First-principles data

Ce5C6Br3 in C2/m | r²SCAN | volume: 21 A^3/atom
Fe5Sb4 in Imm2 | r²SCAN | mass per unit volume: 8.13 g/cm³
La2MgNi4Ga3 in P-4m2 | r²SCAN | electric field gradient (EFG) Vzz at lanthanum nuclei: -4.38 ×10²¹ V/m² | η of the EFG at La: 0.48 | magnitude of CQ(La): 21.8 MHz | La NQR frequency ν_NQR (highest line): 4.56 MHz | electric field gradient (EFG) Vzz at magnesium nuclei: 0.38 ×10²¹ V/m² | η of the EFG at Mg: 0.00
K2CaYbBi2 in P-4m2 | r²SCAN+rVV10 | computed band gap Eg: 0.2 eV